Crystal & Method & Remark & log10 of the forward rate constant in s⁻¹ at 200 °C & log10 of the forward rate constant in s⁻¹ at 300 °C & log10 of the forward rate constant in s⁻¹ at 400 °C & log₁₀(k_−1/s⁻¹), reverse step, per site with θ = 1 for each reacting adsorbate, T = 300 °C \\
\hline
transfer of the CH3NC(CH3)NCH2 ligand from adsorbed Ru(CH3NC(CH3)NCH2) to the Ru(10-11) surface, giving Ru* and CH3NC(CH3)NCH2* & harmonic transition-state theory on optB88-vdW//rev-vdW-DF2 & the same calculation in rev-vdW-DF2 missed its lab check on barriers; an earlier saddle may be higher & 7.4 & 8.3 & 8.9 & 5.0 \\
transfer of one O atom from adsorbed cyclo[CH(O)CHCHCHCHCH] to the Ir(111) surface to leave adsorbed C6H6 & harmonic transition-state theory on rev-vdW-DF2 & this method missed its lab check on barriers & 0.1 & 2.4 & 4.0 & -2.5 \\